| formula | space group | case | theory | remark | result |
|---|---|---|---|---|---|
| fergusonite LuNbO4 | C2/c | Ru substituting for Nb, 25% Ru | HSE06 hybrid DFT | - | lattice constant a 6.914 Å; lattice constant b 10.86 Å; lattice constant c 5.003 Å; mean distance from the doped site to its 4 nearest neighbours 1.849 Å; change in volume per atom -0.800 % |
| Co₂Pt | - | slab model of the (001) surface, thickness ~11 Å, Fe replacing the outermost Co atoms | HISS | doubtful: the cells may be in different spin or electronic states, so their differences needn't come from the stated change | density of states within about 0.2 eV of the Fermi level 0.270 states/eV per atom; spin polarisation near the Fermi level -12.94 %; largest spin moment on one atom 3.453 μB |
| Sc₄Ir₂Pt (101̄1) surface | R3̄m, #166 | film thickness 7.7 Å | DFT (PBEsol) | - | surface energy 1.80 J/m2 |
| Ca4Ag2AuBi | R-3m | - | SOGGA | - | formation energy -0.51 eV/atom |
| Mg₃Cd₃Zn₂S₈ | P4̄, #81 | - | r2SCAN meta-GGA | - | lattice constant a 5.672 Å; lattice constant c 11.34 Å |
| TiCo₂Al₅ | P2/m, #10 | - | r2SCAN meta-GGA | - | density of states within about 0.4 eV of the Fermi level 0.561 states/eV per atom |
| Hf₂AlN (112̄0) surface | R3̄m, #166 | film thickness 4.7 Å | r2SCAN meta-GGA | - | surface energy 2.01 J/m2 |
| Ni₃Si₄ | R3̄m, #166 | silicon-site aluminum (6-fold site), 1 out of 16 | DFT (PBEsol) | - | substitution energy -0.10 eV |